{"formula": "cubic ScAl3", "sg": "#221", "case": "point defect Bi_Sc", "xc": "DFT (r2SCAN)", "Bader charge of Bi [e]": -0.66, "magnetic moment of Bi [μB]": 0, "relaxation volume [Å³]": 15.7, "shortest Bi-Al distance [Å]": 2.95}
{"formula": "gaseous Ru(CO)(PH3)", "case": "name: carbonyl(phosphine)ruthenium", "xc": "G0W0@ωB97X-D3(BJ)//ωB97X-D3(BJ)", "remark": "not checked against measurements; a ground state's spin is unsure", "binding energy of occupied level 1 (counted from the highest, with levels of like energy grouped) [eV]": 6.7, "binding energy of occupied level 2 (counted from the highest, with levels of like energy grouped) [eV]": 7.2, "binding energy of occupied level 3 (counted from the highest, with levels of like energy grouped) [eV]": 7.5, "binding energy of occupied level 4 (counted from the highest, with levels of like energy grouped) [eV]": 7.7, "binding energy of occupied level 5 (counted from the highest, with levels of like energy grouped) [eV]": 8.3, "binding energy of occupied level 6 (counted from the highest, with levels of like energy grouped) [eV]": 8.4}